First-principles data

Ru3Ga (P6_3/mmc, No. 194) by LDA → cell volume per atom 13.3 Å³ per atom
cotunnite HfO2 (Pnma), Mn substituting for Hf, 1 in 8 by r2SCAN+rVV10 → substitutional energy 6.36 eV
BaSr3Cu2As2O2 (Pm, No. 6) by PBEsol → computed Eg 0.47 eV
Pd2Bi (P-62m), (10-10) surface, 6.7 Å film by PBEsol (remark: doubtful: the k-mesh, or the interpolation on it, may be too coarse) → vacuum work function 4.47 eV